Computed values

| Crystal | System | Theory | Remark | net growth per cycle (GPC) of Ru at 100 °C [atoms/nm²] |
|---|---|---|---|---|
| thermal ALD of Ru on Ru(10-11) from Ru(C6H6)(chd), then H2 | doses: 10 Pa for 2 s then 100 Pa for 10 s, with 5 s purges, chd: 1,3-cyclohexadiene | a mean-field microkinetic model on optB88-vdW//rev-vdW-DF2 (worse than guessing on published processes) | this model missed its lab check; the model has no sink for the precursor's carbon, so any that stays limits growth; no growth of Ru, with solid C favoured; that may be false, as this functional puts deposition too far uphill; not yet steady | 0.093 |